Within a collision-limit estimate on CCSD(T)//PBE0-D3(BJ) with Lindemann falloff, the gas-phase reaction Al(CH3)2Cp → Al(CH3)2 + Cp (remark: not checked against measurements) is found to have a log10 of the upper-bound first-order rate constant (s⁻¹) at 300 °C under 100 Pa of N₂ of -10.8.

Within a collision-limit estimate on ωB97M-V//PBE0-D3(BJ) with Lindemann falloff, the gas-phase reaction N(CH3)3 → N(CH3)2 + CH3 (remark: not checked against measurements) is found to have a log10 of the upper-bound first-order rate constant (s⁻¹) at 300 °C under 100 Pa of N₂ of -10.1.

the gas-phase reaction Pt(CH3)3Cp → Pt(CH3)3 + Cp was studied in a collision-limit estimate on CCSD(T)//PBE0-D3(BJ) with Lindemann falloff (remark: not checked against measurements), where its log10 of the upper-bound first-order rate constant (s⁻¹) at 300 °C under 100 Pa of N₂ equals -8.8.

Within a collision-limit estimate on CCSD(T)//PBE0-D3(BJ) with Lindemann falloff, the gas-phase reaction MoO2Br2 → MoOBr2 + O (remark: not checked against measurements) is found to have a log10 of the upper-bound first-order rate constant (s⁻¹) at 300 °C under 100 Pa of N₂ of -35.9.

Within a collision-limit estimate on ωB97M-V//PBE0-D3(BJ) with Lindemann falloff, the gas-phase reaction SiCl(CH3)3 → SiCl(CH2)(CH3)2 + H (remark: not checked against measurements) is found to have a log10 of the upper-bound first-order rate constant (s⁻¹) at 300 °C under 100 Pa of N₂ of -21.3.

the gas-phase reaction Al(acac)I2 → Al(CH3C(O)CHC(CH2)O)I2 + H (acac: acetylacetonate) was studied in a collision-limit estimate on ωB97M(2)//PBE0-D3(BJ) with Lindemann falloff (remark: not checked against measurements), where its log10 of the upper-bound first-order rate constant (s⁻¹) at 300 °C under 100 Pa of N₂ equals -19.3.

Within a collision-limit estimate on ωB97M(2)//PBE0-D3(BJ) with Lindemann falloff, the gas-phase reaction SiH3CH3 → SiH2CH3 + H (remark: not checked against measurements) is found to have a log10 of the upper-bound first-order rate constant (s⁻¹) at 300 °C under 100 Pa of N₂ of -18.3.

Within a collision-limit estimate on ωB97M(2)//PBE0-D3(BJ) with Lindemann falloff, the gas-phase reaction Zr(N(CH3)2)4 → Zr(N(CH3)2)3(CH3N) + CH3 (remark: not checked against measurements) is found to have a log10 of the upper-bound first-order rate constant (s⁻¹) at 300 °C under 100 Pa of N₂ of -13.0.

Within a collision-limit estimate on ωB97M(2)//PBE0-D3(BJ) with Lindemann falloff, the gas-phase reaction Al(CH3)2F → Al(CH3)2 + F (remark: not checked against measurements) is found to have a log10 of the upper-bound first-order rate constant (s⁻¹) at 300 °C under 100 Pa of N₂ of -44.2.

Within a collision-limit estimate on PBE0-D3(BJ) with Lindemann falloff, the gas-phase reaction POF3 → PF2O + F (remark: not checked against measurements) is found to have a log10 of the upper-bound first-order rate constant (s⁻¹) at 300 °C under 100 Pa of N₂ of -35.1.

Within a collision-limit estimate on CCSD(T)//PBE0-D3(BJ) with Lindemann falloff, the gas-phase reaction BH2OH → BH2O + H (remark: not checked against measurements; a large T1 diagnostic) is found to have a log10 of the upper-bound first-order rate constant (s⁻¹) at 300 °C under 100 Pa of N₂ of -24.9.

Within a collision-limit estimate on PBE0-D3(BJ) with Lindemann falloff, the gas-phase reaction SiBr(CH3)3 → Si(CH3)3 + Br (remark: not checked against measurements) is found to have a log10 of the upper-bound first-order rate constant (s⁻¹) at 300 °C under 100 Pa of N₂ of -20.5.

Within a collision-limit estimate on ωB97M-V//PBE0-D3(BJ) with Lindemann falloff, the gas-phase reaction CH3CHCH2 → CH2CHCH2 + H (remark: not checked against measurements) is found to have a log10 of the upper-bound first-order rate constant (s⁻¹) at 300 °C under 100 Pa of N₂ of -16.9.

Within a collision-limit estimate on r²SCAN-D4//PBE0-D3(BJ) with Lindemann falloff, the gas-phase reaction Cu(acac)2 → Cu(CH3C(O)CHCO)(acac) + CH3 (acac: acetylacetonate) (remark: not checked against measurements) is found to have a log10 of the upper-bound first-order rate constant (s⁻¹) at 300 °C under 100 Pa of N₂ of -7.0.

the gas-phase reaction CH3 → CH2 + H was studied in a collision-limit estimate on CCSD(T)//PBE0-D3(BJ) with Lindemann falloff (remark: not checked against measurements), where its log10 of the upper-bound first-order rate constant (s⁻¹) at 300 °C under 100 Pa of N₂ equals -30.3.

Within a collision-limit estimate on ωB97M-V//PBE0-D3(BJ) with Lindemann falloff, the gas-phase reaction TaI3 → TaI2 + I (remark: not checked against measurements; a ground state's spin is unsure) is found to have a log10 of the upper-bound first-order rate constant (s⁻¹) at 300 °C under 100 Pa of N₂ of -14.5.

the gas-phase reaction CH3CH2CCH → CH2CCH + CH3 was studied in a collision-limit estimate on PBE0-D3(BJ) with Lindemann falloff (remark: not checked against measurements), where its log10 of the upper-bound first-order rate constant (s⁻¹) at 300 °C under 100 Pa of N₂ equals -10.3.

Within transition-state theory on CCSD(T)//PBE0-D3(BJ) with Lindemann falloff, the gas-phase reaction Al(CH2CHCH2)Cl2 → AlHCl2 + CH2CCH2 (remark: the same calculation in ωB97M-V missed its lab check on main-group rates; a bond opens before this saddle, over an unknown barrier) is found to have a log10 of the upper-bound first-order rate constant (s⁻¹) at 300 °C under 100 Pa of N₂ of -5.2.

the gas-phase reaction Ni(CH2CHCH2)2 → Ni(CH2CHCH2) + CH2CHCH2 was studied in a collision-limit estimate on ωB97M-V//PBE0-D3(BJ) with Lindemann falloff (remark: not checked against measurements; unsure, as CCSD(T) disagrees), where its log10 of the upper-bound first-order rate constant (s⁻¹) at 300 °C under 100 Pa of N₂ equals -8.8.

the gas-phase reaction Sc(Me-amd)3 → Sc(CH3NC(CH3)NCH2)(Me-amd) + HMe-amd (HMe-amd: N,N'-dimethylacetamidine, Me-amd: N,N'-dimethylacetamidinate) was studied in transition-state theory on ωB97M(2)//PBE0-D3(BJ) with Lindemann falloff (remark: the same calculation in ωB97M-V missed its lab check on main-group rates; the saddle lies below the separated products; a bond opens before this saddle, over an unknown barrier), where its log10 of the upper-bound first-order rate constant (s⁻¹) at 300 °C under 100 Pa of N₂ equals -9.5.

Within a collision-limit estimate on CCSD(T)//PBE0-D3(BJ) with Lindemann falloff, the gas-phase reaction SiHBr3 → SiHBr2 + Br (remark: not checked against measurements) is found to have a log10 of the upper-bound first-order rate constant (s⁻¹) at 300 °C under 100 Pa of N₂ of -18.8.

the gas-phase reaction cyclo[C(CH2CH3)CH2CH2CH2CH] → cyclo[C(CH2)CH2CH2CH2CH] + CH3 was studied in a collision-limit estimate on PBE0-D3(BJ) with Lindemann falloff (remark: not checked against measurements), where its log10 of the upper-bound first-order rate constant (s⁻¹) at 300 °C under 100 Pa of N₂ equals -8.7.

the gas-phase reaction Al(C2H5)2(CH3O) → Al(C2H5)(CH3O) + C2H5 was studied in a collision-limit estimate on CCSD(T)//PBE0-D3(BJ) with Lindemann falloff (remark: not checked against measurements), where its log10 of the upper-bound first-order rate constant (s⁻¹) at 300 °C under 100 Pa of N₂ equals -9.1.

the gas-phase reaction Al(CH3)BrCl → AlBrCl + CH3 was studied in a collision-limit estimate on r²SCAN-D4//PBE0-D3(BJ) with Lindemann falloff (remark: not checked against measurements), where its log10 of the upper-bound first-order rate constant (s⁻¹) at 300 °C under 100 Pa of N₂ equals -11.8.

Within a collision-limit estimate on r²SCAN-D4//PBE0-D3(BJ) with Lindemann falloff, the gas-phase reaction NbH3Cp2 → NbH3Cp + Cp (remark: not checked against measurements) is found to have a log10 of the upper-bound first-order rate constant (s⁻¹) at 300 °C under 100 Pa of N₂ of -18.7.

Within transition-state theory on ωB97M-V//PBE0-D3(BJ) with Lindemann falloff, the gas-phase reaction AlH2(MeCp) → AlH3 + cyclo[C(CH2)CHCHCHCH] (remark: this method missed its lab check on main-group rates; the saddle lies below the separated products; a bond opens before this saddle, over an unknown barrier) is found to have a log10 of the upper-bound first-order rate constant (s⁻¹) at 300 °C under 100 Pa of N₂ of -5.4.

the gas-phase reaction Zn(C2H5)(acac) → Zn(C2H5)(CH3) + CH3C(O)CHCO (acac: acetylacetonate) was studied in transition-state theory on CCSD(T)//PBE0-D3(BJ) with Lindemann falloff (remark: the same calculation in ωB97M-V missed its lab check on main-group rates; a bond opens before this saddle, over an unknown barrier), where its log10 of the upper-bound first-order rate constant (s⁻¹) at 300 °C under 100 Pa of N₂ equals -8.5.

the gas-phase reaction SiH2Cl2 → SiH2Cl + Cl was studied in a collision-limit estimate on ωB97M(2)//PBE0-D3(BJ) with Lindemann falloff (remark: not checked against measurements), where its log10 of the upper-bound first-order rate constant (s⁻¹) at 300 °C under 100 Pa of N₂ equals -26.9.

Within transition-state theory on ωB97M-V//PBE0-D3(BJ) with Lindemann falloff, the gas-phase reaction W((CH3)3CN)2(N(CH3)2)2 → W((CH3)3CN)2(CH3NCH2) + HN(CH3)2 (remark: this method missed its lab check on main-group rates; the saddle lies below the separated products; a species has a lower, rearranged form) is found to have a log10 of the upper-bound first-order rate constant (s⁻¹) at 300 °C under 100 Pa of N₂ of -5.3.

the gas-phase reaction CH3CH(CH3)NHCCH → CH3CHNHCCH + CH3 was studied in a collision-limit estimate on ωB97M(2)//PBE0-D3(BJ) with Lindemann falloff (remark: not checked against measurements), where its log10 of the upper-bound first-order rate constant (s⁻¹) at 300 °C under 100 Pa of N₂ equals -13.0.

Within a collision-limit estimate on CCSD(T)//PBE0-D3(BJ) with Lindemann falloff, the gas-phase reaction Al(N(CH3)2)F2 → AlF2 + N(CH3)2 (remark: not checked against measurements) is found to have a log10 of the upper-bound first-order rate constant (s⁻¹) at 300 °C under 100 Pa of N₂ of -16.4.

the gas-phase reaction CH3C(O)CHO → CH3CO + HCO was studied in a collision-limit estimate on r²SCAN-D4//PBE0-D3(BJ) with Lindemann falloff (remark: not checked against measurements), where its log10 of the upper-bound first-order rate constant (s⁻¹) at 300 °C under 100 Pa of N₂ equals -7.8.